| formula | space group | system | functional | remark | result |
|---|---|---|---|---|---|
| (2×1) Ge(100) with H on every dimer atom, one each | - | etch step Br(g) → Br (on its neighbour Ge), with none of the surface's bonds parted (the first reaction of Br• near the Ge-Ge back bond of (*Ge)GeBr3; once the site has reacted with 2 HBr), 1.28 nm² cell | r2SCAN+rVV10 | its electronic state is in doubt | Ge-Br distance of the newly formed bond in the product 2.73 Å |
| monoclinic HfO2 | P21/c | Ba on Hf's site next to a vacancy of O, charge +1, spin 1/2, on the O site with 3 Hf at a mean 2.08 Å, about C1 symmetry, nucleus: O with 2 Hf at 2.07 to 2.25 Å, 1 O at 2.31 Å and 1 Ba at 2.42 Å, with the most spin | HSE | this charge is never the stable one | ¹⁷O A-tensor eigenvalue of smallest magnitude 49.1 MHz; oxygen-17 hyperfine interaction tensor eigenvalue with the middle absolute value 49.4 MHz; largest-magnitude principal value of the ¹⁷O hyperfine tensor -275 MHz; core-polarization contribution to the ¹⁷O isotropic hyperfine coupling constant 92.4 MHz |
| chlorine substituting for oxygen in amorphous indium zinc oxide with In:Zn = 1:2 | - | at an O site originally bonded to Zn at 1.95 Å, Zn at 2.03 Å, In at 2.12 Å, In at 2.51 Å | r²SCAN | a learned potential made the glass; not checked against measurements; one site in one model | Fermi level, counted upwards from the conduction band minimum, at which the ion takes two electrons and parts into a neutral O vacancy and a distant ion (charge +1) 1.07 eV |
| alpha-aluminium oxide | R-3c, no. 167 | H_{O} center, charge -2, 1 unpaired electron, H relaxed off the site, like an interstitial beside a vacancy | GGA-PBEsol | - | H self-force constant along the softest principal axis 3.4 eV/Å²; on-site IFC of H (intermediate axis) 6.6 eV/Å²; on-site IFC of H (stiffest axis) 9.9 eV/Å² |
| an extra N atom in amorphous Ta4N | - | in one cell, at the highest saddle of the easiest endless path, with nearby atoms Ta 1.96, Ta 2.00, Ta 2.20, Ta 2.26, Ta 2.31 Å away | r²SCAN | a learned potential made the glass | partial charge on nitrogen from Bader analysis -1.69 e; approx. partial volume V_N 7.6 Å^3; Δr_max over all host atoms (found for Ta) 0.32 Å |
| reaction Ru(C2H5)Cp(CO)2* → Ru(C2H5)(CO)2* + (Cp)* on Ru(10-15) precovered with 4.1 C2H5 per nm² | - | 1.69 nm² cell | harmonic transition-state theory on RPBE//rev-vdW-DF2 | the barrier may be far too high, as the path may not begin at the reactant's lowest pose; the saddle has no imaginary mode on a rigid slab; DFT didn't follow the whole path; may be too fast, as any rise to the separated fragments isn't counted; the reactant is unbound in this method, so this means little | log10(k1/s⁻¹), forward step, T = 200 °C -1.7; log10(k1/s⁻¹), forward step, T = 300 °C 0.9; log10(k1/s⁻¹), forward step, T = 400 °C 2.8 |
| C on O's site near the interface of amorphous HfO2 on amorphous InGaZnO4 | - | 6.1 Å into the amorphous InGaZnO4 from interface 1 | HISS | one site in one model; one charge is only metastable; the glass itself may hold the carrier; includes a wider rearrangement of the stack; an unsure charge correction; the same calculation in HSE06 missed its lab check | trap energy ET − EV for the +6/+4 transition, with respect to the a-InGaZnO4 valence band 4.20 eV |
| MoF6 adsorbed on Mo-precovered (17.7 nm⁻²) Si-terminated Mo3Si(110) | - | 1.35 nm² cell | rev-vdW-DF2 | it may split as it lands | adsorbate net charge from Bader charge analysis -2.08 e; work function change upon adsorption, ΔΦ 1.06 eV; upper end of the adsorbate's harmonic vibrational spectrum 592 cm-1 |